DFT results

formula	system	functional	remark	shortest W-Co distance from the solute [Å]	shortest W-Si distance from the solute [Å]	Bader charge of the W solute [e]	Voronoi volume of the W solute [Å³]
W substituting for Si at the coincidence interface of Si-terminated CoSi2(111) with two sheets of graphene	most stable site, one solute atom per 1.10 nm², matched at 3:7 surface cells, rotated by 10.9°, graphene strained by 0.1% and 0.1%	r2SCAN+rVV10	an idealized interface, with no sites tried inside the graphene	2.31	2.59	0.84	13.8